First-principles data

| crystal | case | theory | remark | N-Si bond length (min) [angstrom] | largest bonded N–Si distance [angstrom] | N–Hf bond length to the adsorbate [angstrom] |
|---|---|---|---|---|---|---|
| pristine β-Si3N4(0001) | surface N atom (bonded to 2 Si, and to Hf of the adsorbate; 0.2 Å below the adsorbate-free surface's top heavy atom; one of 3 alike) beside intact adsorbed Hf(NEtMe)4, adsorbed at a surface density of 0.67 × 10¹⁴ per cm² | r2SCAN+rVV10 | the surface is metastable, as it has a lower form; partly dissociated, with a bond stretched by over 18% | 1.68 | 1.74 | 2.36 |